Relaxed structures from a DFT study of interstitial O near the interface of Al2O3 on Ge(001)

They can include metastable forms and reference structures, such as a clean host or a free molecule. Learned potentials proposed many of the starting structures, and made any amorphous part.

A periodic cell (Al52Ge96H4O91, charge +1, net moment 1 μB), relaxed in r2SCAN:
243
Lattice="11.3521 0 0 0 11.3521 0 0.9681 0.4424 29.8057" pbc="T T T"
O 8.522 8.748 0.083
Ge 1.742 2.243 0.277
Ge 4.369 4.192 0.448
Ge 5.016 10.55 0.379
Ge 7.47 1.409 0.673
Ge 10.483 4.968 0.692
Ge 1.05 6.536 0.78
Ge 7.43 7.472 0.828
Ge 9.883 9.705 0.869
O 2.776 1.726 1.594
Ge 5.949 2.887 1.92
Ge 0.121 3.136 1.901
Ge 3.058 5.711 1.927
Ge 5.804 8.802 1.987
Ge 3.484 0.136 2.061
Ge 8.787 5.884 2.113
Ge 0.236 8.452 2.075
Ge 8.751 0.039 2.188
Ge 4.459 7.213 3.321
Ge 1.769 10.039 3.259
Ge 10.264 1.525 3.369
Ge 1.753 4.255 3.412
Ge 7.323 4.368 3.353
Ge 4.76 1.5 3.591
Ge 10.195 7.202 3.624
Ge 7.346 9.965 3.555
Ge 0.377 0.115 4.763
Ge 8.806 2.956 4.783
Ge 5.93 5.817 4.775
Ge 3.093 8.621 4.794
Ge 3.173 2.881 4.858
Ge 0.335 5.707 4.858
Ge 6.079 0.081 5.012
Ge 8.787 8.616 4.984
Ge 10.228 4.338 6.248
Ge 4.549 4.381 6.229
Ge 1.707 7.194 6.25
Ge 10.267 10.091 6.245
Ge 1.744 1.497 6.274
Ge 7.48 1.548 6.327
Ge 7.345 7.167 6.296
Ge 4.535 10.01 6.256
Ge 8.887 0.131 7.729
Ge 0.294 2.928 7.67
Ge 5.981 2.97 7.668
Ge 3.142 5.789 7.67
Ge 8.812 5.757 7.673
Ge 0.288 8.623 7.665
Ge 5.946 8.616 7.694
Ge 3.149 11.428 7.69
Ge 4.573 1.521 9.088
Ge 10.273 1.542 9.143
Ge 1.717 4.365 9.084
Ge 7.414 4.352 9.094
Ge 4.543 7.201 9.097
Ge 10.215 7.2 9.096
Ge 1.715 10.026 9.075
Ge 7.397 10.045 9.085
Ge 3.111 2.911 10.508
Ge 8.815 2.941 10.536
Ge 6 5.796 10.472
Ge 11.657 5.791 10.526
Ge 3.108 8.614 10.497
Ge 8.794 8.624 10.527
Ge 0.35 11.465 10.512
Ge 6.012 11.486 10.534
Ge 4.574 4.368 11.82
Ge 10.263 4.329 11.935
Ge 7.357 7.196 11.947
Ge 4.516 10.055 11.864
Ge 10.242 10.088 11.874
Ge 1.718 1.495 11.997
Ge 7.44 1.535 12.001
Ge 1.705 7.243 11.958
Ge 5.943 3.011 13.316
Ge 3.182 5.755 13.252
Ge 8.845 5.769 13.317
Ge 5.876 8.651 13.306
Ge 11.627 8.739 13.348
Ge 11.575 2.851 13.44
Ge 3.154 11.41 13.402
Ge 8.955 11.492 13.408
Ge 1.811 4.295 14.635
Ge 7.366 10.072 14.599
Ge 4.658 1.466 14.74
Ge 4.473 7.194 14.742
Ge 10.202 7.286 14.688
Ge 7.465 4.318 14.752
Ge 1.637 10.134 14.899
Ge 10.14 1.619 15.103
Ge 11.769 5.856 15.833
Ge 6.448 0.451 15.994
Ge 6.27 6.05 15.989
Ge 8.567 8.563 16.029
Ge 3.112 2.78 16.104
Ge 2.764 8.34 16.16
Ge 7.87 2.474 16.397
Ge 0.573 0.442 16.575
O 7.473 7.227 16.662
O 1.492 7.043 16.823
H 11.044 5.162 16.997
O 1.764 1.904 17.085
O 6.361 3.136 17.362
O 9.097 9.501 17.373
H 5.951 11.511 17.399
O 3.571 9.124 17.456
O 3.578 3.547 17.64
O 5.771 5.846 17.71
O 8.687 2.317 18.047
O 11.698 11 18.081
O 6.461 9.142 18.175
Al 5.226 4.229 18.396
Al 1.825 3.15 18.571
Al 0.982 6.753 18.593
Al 6.583 7.346 18.552
Al 4.771 9.172 18.681
O 1.677 5.083 18.802
Al 7.033 2.408 18.986
O 11.393 3.056 18.97
Al 8.341 9.367 18.982
O 5.762 1.27 19.194
O 1.26 8.329 19.174
O 10.739 6.204 19.324
O 8.128 7.572 19.38
Al 11.683 9.777 19.385
Al 9.853 2.214 19.534
O 5.044 7.675 19.57
O 6.582 3.953 19.713
O 4.347 4.783 19.822
O 10.049 9.161 19.828
O 4.439 10.396 19.909
Al 11.181 4.575 20.031
O 7.688 10.653 20.03
O 2.478 3.008 20.217
Al 6.004 11.29 20.207
O 8.089 1.889 20.344
Al 2.693 4.924 20.334
Al 9.772 7.432 20.324
O 10.241 0.689 20.543
O 9.752 3.733 20.676
O 1.34 10.699 20.687
Al 5.608 4.427 21.132
O 2.938 6.578 21.075
Al 3.08 10.482 21.075
O 1.043 4.966 21.278
Al 4.509 7.499 21.265
Al 8.515 11.658 21.347
Al 11.595 0.439 21.646
Al 8.396 3.115 21.611
O 5.639 6.126 21.691
O 11.152 7.382 21.713
O 8.758 6.972 21.808
Al 2.706 2.387 21.865
Al 1.381 6.616 21.923
O 3.438 0.656 22.003
O 3.495 8.997 21.987
O 6.258 11.537 21.974
O 4.548 3.299 22.05
O 6.231 8.517 22.097
O 0.946 1.893 22.312
O 7.243 4.205 22.333
Al 7.056 6.981 22.278
O 8.799 1.662 22.569
O 8.48 10.334 22.673
Al 4.901 0.613 23.047
Al 10.017 7.107 23.048
Al 6.745 9.863 23.112
O 11.247 10.888 23.148
O 2.556 3.249 23.487
O 1.711 6.705 23.583
Al 3.836 9.083 23.741
Al 4.277 3.465 23.8
O 7.376 6.44 23.948
O 5.1 10.388 23.852
Al 0.874 2.692 24.035
Al 9.736 10.25 23.97
Al 7.098 4.581 24.096
O 10.361 5.786 24.215
O 9.977 8.457 24.175
O 4.821 1.837 24.3
Al 8.847 1.827 24.28
O 4.441 7.615 24.343
O 10.273 2.888 24.417
O 5.29 4.778 24.506
Al 1.026 10.913 24.549
O 7.363 2.758 24.581
O 2.571 10.025 24.625
Al 12.108 5.927 24.71
O 7.124 9.118 24.838
O 9.007 11.567 25.001
O 1.285 1.235 25.052
O 0.84 4.239 25.162
Al 9.922 4.397 25.378
Al 4.901 6.36 25.396
Al 7.636 7.464 25.372
O 11.205 10.066 25.582
O 8.145 4.715 25.669
Al 10.701 8.264 25.936
Al 5.164 1.48 26.043
O 11.993 6.989 26.122
O 6.564 11.736 26.185
Al 7.292 3.247 26.338
Al 6.412 9.978 26.273
O 3.712 0.579 26.433
O 9.033 7.639 26.416
Al 3.234 10.15 26.35
O 6.328 6.876 26.463
O 2.745 3.097 26.61
Al 2.117 1.437 26.739
O 3.74 5.915 26.651
Al 8.382 11.683 26.743
O 5.631 3.001 26.804
Al 0.894 3.836 26.934
O 2.739 8.518 26.948
O 8.484 2.149 26.954
O 10.435 4.034 27.037
O 4.868 9.599 26.957
Al 2.117 6.849 27.236
O 1.689 10.976 27.227
O 7.906 9.966 27.331
Al 11.263 10.572 27.433
O 11.954 2.177 27.532
Al 3.455 4.384 27.509
O 9.987 11.75 27.57
O 10.703 8.911 27.66
Al 10.137 2.272 27.773
O 1.755 5.099 27.812
Al 8.972 8.667 27.947
Al 6.386 6.806 28.274
Al 3.866 8.607 28.417
H 5.553 10.491 28.833
O 6.278 5.171 28.894
O 2.517 7.326 28.948
O 7.981 7.47 28.905
O 2.696 1.345 28.98
Al 2.144 11.046 28.995
H 10.911 5.088 29.117
O 5.218 7.755 29.056
O 3.885 3.883 29.245
O 11.776 10.808 29.315
O 9.631 2.579 29.454
O 3.294 9.909 29.453
O 7.319 0.728 29.645

A periodic cell (Al52Ge96H4O91, charge -2), relaxed in r2SCAN:
243
Lattice="11.3521 0 0 0 11.3521 0 0.9681 0.4424 29.8057" pbc="T T T"
O 8.475 8.773 0.066
Ge 5.141 10.556 0.252
Ge 4.399 4.262 0.426
Ge 2.395 1.962 0.488
Ge 7.471 1.437 0.654
Ge 10.62 4.775 0.817
Ge 1.067 6.49 0.834
Ge 7.386 7.455 0.842
Ge 9.85 9.703 0.875
Ge 0.358 2.858 1.871
Ge 5.932 2.925 1.883
Ge 3.064 5.665 1.983
Ge 8.831 5.817 2.086
Ge 0.153 8.407 2.08
Ge 5.719 8.887 2.101
Ge 3.542 11.237 2.094
Ge 8.764 0.075 2.187
O 4.341 9.858 3.011
Ge 4.506 7.102 3.35
Ge 1.567 10.07 3.264
Ge 10.253 1.578 3.403
Ge 7.335 4.353 3.366
Ge 4.607 1.585 3.475
Ge 1.696 4.229 3.452
Ge 10.15 7.153 3.647
Ge 7.373 9.998 3.561
Ge 3.134 8.693 4.621
Ge 0.251 0.112 4.817
Ge 8.766 2.95 4.812
Ge 5.92 5.735 4.814
Ge 5.975 0.126 4.906
Ge 3.139 2.92 4.895
Ge 0.334 5.724 4.895
Ge 8.769 8.611 4.988
Ge 1.74 7.26 6.215
Ge 4.498 10.025 6.215
Ge 1.711 1.48 6.278
Ge 7.393 1.535 6.299
Ge 10.205 4.341 6.255
Ge 4.53 4.36 6.299
Ge 7.314 7.159 6.298
Ge 10.214 10.06 6.313
Ge 8.805 0.127 7.724
Ge 0.266 2.922 7.67
Ge 5.952 2.941 7.705
Ge 3.097 5.805 7.666
Ge 8.791 5.76 7.68
Ge 0.274 8.591 7.677
Ge 5.904 8.626 7.669
Ge 3.124 11.413 7.689
Ge 4.53 1.506 9.118
Ge 10.226 1.536 9.132
Ge 1.685 4.366 9.092
Ge 7.389 4.351 9.104
Ge 4.513 7.207 9.093
Ge 10.187 7.196 9.12
Ge 1.68 10.022 9.085
Ge 7.348 10.037 9.101
Ge 3.067 2.907 10.517
Ge 8.791 2.941 10.538
Ge 5.972 5.803 10.465
Ge 11.629 5.785 10.54
Ge 3.083 8.616 10.496
Ge 8.76 8.62 10.534
Ge 11.661 11.465 10.505
Ge 5.979 11.48 10.554
Ge 4.542 4.371 11.816
Ge 4.485 10.051 11.883
Ge 10.207 10.092 11.886
Ge 1.667 1.499 12.014
Ge 7.417 1.541 12.013
Ge 10.233 4.325 11.955
Ge 1.68 7.25 11.969
Ge 7.327 7.191 11.959
Ge 5.92 3.028 13.308
Ge 3.159 5.761 13.252
Ge 8.809 5.761 13.324
Ge 5.85 8.648 13.308
Ge 11.608 8.749 13.352
Ge 3.124 11.415 13.4
Ge 8.931 11.495 13.418
Ge 11.535 2.848 13.464
Ge 1.787 4.301 14.641
Ge 7.331 10.078 14.608
Ge 4.638 1.481 14.728
Ge 10.176 7.289 14.682
Ge 7.437 4.309 14.78
Ge 4.457 7.19 14.757
Ge 1.626 10.143 14.922
Ge 10.112 1.607 15.153
Ge 11.749 5.87 15.833
Ge 6.437 0.489 15.986
Ge 6.248 6.05 15.988
Ge 8.548 8.569 16.023
Ge 3.1 2.788 16.102
Ge 2.768 8.355 16.152
Ge 7.94 2.46 16.367
Ge 0.56 0.433 16.57
O 7.451 7.236 16.681
O 1.472 7.059 16.83
H 11.03 5.179 17.006
O 1.764 1.908 17.1
O 6.376 3.146 17.381
O 9.099 9.495 17.375
H 5.919 11.506 17.371
O 3.574 9.119 17.473
O 3.577 3.551 17.647
O 5.761 5.854 17.723
O 8.707 2.33 18.065
O 11.705 11.003 18.097
O 6.473 9.161 18.195
Al 5.245 4.226 18.395
Al 6.595 7.352 18.537
Al 1.843 3.152 18.571
Al 0.986 6.763 18.587
Al 4.78 9.182 18.687
O 1.687 5.097 18.812
Al 7.052 2.429 18.98
O 11.411 3.067 18.987
Al 8.345 9.377 18.98
O 5.773 1.303 19.23
O 1.265 8.328 19.202
O 10.746 6.21 19.329
O 8.136 7.581 19.384
Al 11.697 9.786 19.392
Al 9.865 2.226 19.541
O 5.057 7.688 19.579
O 6.612 3.973 19.728
O 4.366 4.779 19.829
O 10.058 9.172 19.831
O 4.456 10.409 19.919
Al 11.2 4.585 20.038
O 7.708 10.67 20.034
O 2.493 3.02 20.226
Al 6.024 11.307 20.21
Al 2.711 4.937 20.334
Al 9.784 7.444 20.321
O 8.106 1.903 20.355
O 10.261 0.706 20.561
O 9.771 3.747 20.691
O 1.358 10.71 20.7
Al 5.63 4.438 21.137
O 2.962 6.587 21.083
Al 3.099 10.495 21.089
O 1.062 4.981 21.283
Al 4.532 7.516 21.278
Al 8.53 0.325 21.358
Al 8.412 3.126 21.622
Al 11.619 0.456 21.661
O 5.658 6.138 21.694
O 11.172 7.398 21.71
O 8.781 6.989 21.807
Al 2.731 2.405 21.875
Al 1.401 6.632 21.922
O 3.463 0.672 22.007
O 3.511 9.012 22.002
O 6.287 11.552 21.977
O 4.574 3.31 22.064
O 6.255 8.529 22.089
O 0.975 1.91 22.322
O 7.264 4.229 22.334
Al 7.078 6.992 22.275
O 8.813 1.675 22.585
O 8.507 10.346 22.673
Al 10.041 7.128 23.049
Al 4.927 0.626 23.051
Al 6.77 9.871 23.113
O 11.278 10.913 23.167
O 2.582 3.271 23.494
O 1.726 6.723 23.581
Al 4.303 3.476 23.82
Al 3.851 9.1 23.765
O 5.121 10.397 23.837
O 7.407 6.458 23.94
Al 9.764 10.27 23.978
Al 0.904 2.709 24.059
Al 7.116 4.603 24.099
O 10.384 5.803 24.206
O 10.012 8.481 24.167
O 4.843 1.844 24.308
Al 8.869 1.845 24.304
O 4.451 7.611 24.325
O 10.299 2.906 24.408
O 5.308 4.798 24.513
O 7.382 2.786 24.564
O 2.59 10.048 24.645
Al 1.049 10.948 24.586
Al 12.128 5.953 24.719
O 7.149 9.127 24.821
O 9.032 11.575 25.003
O 1.324 1.265 25.073
O 0.855 4.264 25.163
Al 9.947 4.415 25.372
Al 4.899 6.378 25.416
Al 7.658 7.476 25.372
O 11.221 10.092 25.597
O 8.17 4.738 25.658
Al 10.716 8.297 25.946
Al 5.198 1.483 26.055
O 12.005 7.026 26.113
O 6.596 11.739 26.166
Al 7.328 3.263 26.33
Al 6.436 9.982 26.265
O 6.343 6.89 26.443
O 9.057 7.669 26.404
Al 3.243 10.179 26.384
O 3.738 0.608 26.456
O 2.754 3.146 26.631
O 3.731 5.947 26.663
Al 2.155 1.479 26.822
O 5.691 2.986 26.8
Al 8.404 11.689 26.759
O 8.544 2.161 26.879
Al 0.894 3.859 26.947
O 4.875 9.586 26.871
O 10.442 4.064 27.028
O 2.719 8.552 26.984
O 1.705 11.012 27.248
Al 2.101 6.886 27.269
O 7.928 9.969 27.316
O 11.948 2.197 27.513
Al 11.288 10.591 27.478
Al 3.405 4.441 27.57
O 9.999 11.758 27.594
O 10.726 8.924 27.668
Al 10.152 2.293 27.781
O 1.723 5.152 27.802
Al 8.996 8.684 27.98
Al 6.419 6.834 28.261
Al 3.846 8.604 28.454
H 5.572 10.639 28.692
O 6.342 5.21 28.876
O 8.008 7.467 28.868
O 2.684 1.402 28.972
O 2.522 7.329 28.987
O 5.238 7.785 29.015
Al 2.162 11.094 29.036
O 3.952 3.955 29.223
H 11.025 5.038 29.225
O 11.793 10.801 29.33
O 9.621 2.633 29.433
O 3.322 9.947 29.437
O 7.37 0.818 29.485

A periodic cell (Al52Ge96H4O91), relaxed in r2SCAN:
243
Lattice="11.3521 0 0 0 11.3521 0 0.9681 0.4424 29.8057" pbc="T T T"
O 8.461 8.78 0.048
Ge 2.037 2.045 0.44
Ge 4.982 10.58 0.409
Ge 4.386 4.258 0.464
Ge 7.451 1.425 0.675
Ge 10.584 4.905 0.728
Ge 1.072 6.566 0.801
Ge 7.417 7.471 0.818
Ge 9.819 9.726 0.841
Ge 3.328 0.471 1.767
Ge 5.953 2.933 1.91
Ge 0.273 3.047 1.9
Ge 3.068 5.739 1.967
Ge 0.172 8.494 2.017
Ge 5.781 8.8 2.001
Ge 8.834 5.881 2.088
Ge 8.743 0.075 2.188
Ge 1.567 10.381 2.926
Ge 10.268 1.559 3.376
Ge 7.388 4.362 3.352
Ge 4.582 7.116 3.364
Ge 4.615 1.577 3.494
Ge 1.755 4.288 3.456
Ge 7.327 9.984 3.539
Ge 10.189 7.237 3.62
O 2.948 9.579 3.685
Ge 0.338 0.157 4.773
Ge 8.816 2.953 4.786
Ge 6.026 5.756 4.807
Ge 5.966 0.096 4.911
Ge 3.166 2.937 4.903
Ge 0.318 5.735 4.861
Ge 3.366 8.442 4.988
Ge 8.771 8.639 4.978
Ge 1.758 1.495 6.285
Ge 7.415 1.538 6.266
Ge 10.239 4.335 6.258
Ge 4.577 4.394 6.27
Ge 1.691 7.191 6.285
Ge 7.382 7.172 6.327
Ge 10.257 10.096 6.252
Ge 4.625 10.016 6.37
Ge 8.85 0.143 7.698
Ge 0.311 2.931 7.679
Ge 5.991 2.962 7.682
Ge 3.151 5.796 7.694
Ge 8.841 5.757 7.692
Ge 0.283 8.641 7.681
Ge 3.161 11.429 7.715
Ge 6.029 8.622 7.769
Ge 4.582 1.524 9.116
Ge 10.254 1.55 9.127
Ge 1.729 4.363 9.109
Ge 7.425 4.355 9.105
Ge 4.557 7.216 9.118
Ge 10.232 7.201 9.125
Ge 1.715 10.035 9.098
Ge 7.449 10.059 9.146
Ge 3.115 2.91 10.528
Ge 8.821 2.947 10.542
Ge 6.007 5.798 10.477
Ge 11.675 5.793 10.547
Ge 3.116 8.623 10.507
Ge 11.686 11.476 10.506
Ge 8.829 8.624 10.566
Ge 6.03 11.494 10.557
Ge 4.58 4.372 11.831
Ge 4.525 10.063 11.879
Ge 10.258 10.098 11.907
Ge 1.701 1.503 12.012
Ge 7.454 1.548 12.026
Ge 10.267 4.333 11.953
Ge 7.365 7.195 11.963
Ge 1.717 7.254 11.981
Ge 5.949 3.025 13.319
Ge 3.193 5.762 13.258
Ge 8.844 5.765 13.329
Ge 5.882 8.654 13.307
Ge 11.648 8.751 13.365
Ge 3.154 11.415 13.4
Ge 8.968 11.5 13.424
Ge 11.566 2.85 13.459
Ge 1.814 4.301 14.637
Ge 7.366 10.08 14.605
Ge 4.661 1.478 14.734
Ge 10.205 7.295 14.689
Ge 7.46 4.32 14.778
Ge 4.481 7.199 14.757
Ge 1.652 10.147 14.926
Ge 10.131 1.623 15.153
Ge 11.775 5.867 15.831
Ge 6.463 0.483 15.985
Ge 6.267 6.055 15.986
Ge 8.567 8.568 16.029
Ge 3.115 2.783 16.102
Ge 2.78 8.353 16.155
Ge 7.93 2.475 16.372
Ge 0.57 0.438 16.565
O 7.473 7.233 16.674
O 1.497 7.052 16.825
H 11.051 5.171 16.997
O 1.771 1.906 17.087
O 6.37 3.14 17.369
O 9.102 9.501 17.378
H 5.964 11.513 17.382
O 3.58 9.126 17.466
O 3.579 3.551 17.641
O 5.772 5.851 17.714
O 8.699 2.328 18.053
O 11.704 11 18.082
O 6.473 9.151 18.186
Al 5.24 4.226 18.39
Al 6.593 7.347 18.541
Al 1.835 3.147 18.565
Al 0.988 6.759 18.587
Al 4.781 9.178 18.686
O 1.679 5.088 18.807
Al 7.04 2.416 18.973
O 11.404 3.059 18.972
Al 8.34 9.372 18.983
O 5.763 1.286 19.214
O 1.264 8.329 19.188
O 10.744 6.209 19.324
O 8.132 7.576 19.385
Al 11.688 9.781 19.381
Al 9.86 2.221 19.529
O 5.053 7.679 19.572
O 6.6 3.958 19.723
O 4.356 4.778 19.82
O 10.053 9.166 19.833
O 4.447 10.399 19.918
Al 11.192 4.58 20.026
O 7.692 10.659 20.038
O 2.483 3.009 20.218
Al 6.01 11.3 20.213
O 8.096 1.89 20.34
Al 2.701 4.925 20.331
Al 9.777 7.436 20.321
O 10.25 0.696 20.544
O 9.758 3.74 20.673
O 1.345 10.702 20.69
Al 5.613 4.429 21.13
O 2.947 6.576 21.08
Al 3.084 10.482 21.078
O 1.05 4.967 21.28
Al 4.516 7.502 21.263
Al 8.533 11.667 21.341
Al 11.604 0.444 21.646
Al 8.395 3.123 21.598
O 5.642 6.127 21.694
O 11.158 7.383 21.714
O 8.764 6.977 21.808
Al 2.707 2.393 21.866
Al 1.387 6.616 21.922
O 3.435 0.658 22.009
O 3.497 8.997 21.993
O 6.251 11.531 21.987
O 4.554 3.303 22.055
O 6.23 8.519 22.098
O 0.948 1.901 22.315
O 7.25 4.214 22.333
Al 7.061 6.985 22.273
O 8.802 1.674 22.566
O 8.485 10.341 22.668
Al 10.023 7.11 23.047
Al 4.893 0.611 23.056
Al 6.744 9.874 23.102
O 11.249 10.895 23.148
O 2.557 3.259 23.488
O 1.708 6.708 23.585
Al 3.832 9.079 23.749
Al 4.278 3.468 23.803
O 7.379 6.446 23.943
O 5.093 10.386 23.86
Al 0.878 2.699 24.042
Al 9.738 10.256 23.969
Al 7.096 4.589 24.091
O 10.363 5.791 24.221
O 9.982 8.461 24.171
O 4.81 1.838 24.308
Al 8.844 1.838 24.278
O 10.271 2.899 24.424
O 4.426 7.609 24.361
O 5.289 4.781 24.513
O 7.354 2.765 24.572
O 2.564 10.025 24.63
Al 1.025 10.922 24.553
Al 12.11 5.931 24.717
O 7.122 9.125 24.826
O 1.296 1.241 25.048
O 9.001 11.574 24.993
O 0.847 4.245 25.172
Al 9.915 4.408 25.385
Al 4.89 6.354 25.414
Al 7.632 7.474 25.363
O 11.192 10.075 25.577
O 8.136 4.721 25.667
Al 10.699 8.265 25.936
Al 5.151 1.48 26.05
O 11.997 6.99 26.131
O 6.553 11.739 26.178
Al 7.282 3.25 26.328
Al 6.399 9.98 26.259
O 3.701 0.584 26.449
O 9.029 7.645 26.407
Al 3.22 10.154 26.356
O 6.324 6.889 26.456
O 2.741 3.105 26.636
O 3.748 5.9 26.686
Al 8.368 11.684 26.734
Al 2.103 1.449 26.759
O 5.63 2.994 26.812
O 8.479 2.154 26.93
Al 0.885 3.846 26.947
O 4.856 9.599 26.942
O 10.425 4.062 27.044
O 2.728 8.519 26.958
O 1.67 10.978 27.218
Al 2.123 6.846 27.255
O 7.891 9.965 27.314
Al 11.243 10.581 27.428
O 11.913 2.176 27.484
Al 3.444 4.371 27.567
O 9.96 11.749 27.573
O 10.696 8.914 27.655
Al 10.116 2.281 27.765
O 1.754 5.101 27.839
Al 8.962 8.676 27.943
Al 6.386 6.83 28.263
Al 3.871 8.622 28.417
O 2.592 1.383 28.947
O 6.259 5.197 28.874
O 7.986 7.458 28.889
H 5.558 10.494 28.862
O 2.555 7.319 28.963
Al 2.114 11.058 28.987
O 5.237 7.795 29.055
H 10.983 5.068 29.156
O 3.937 3.837 29.307
O 11.746 10.815 29.299
O 9.598 2.595 29.439
O 3.282 9.934 29.432
O 7.317 0.718 29.663
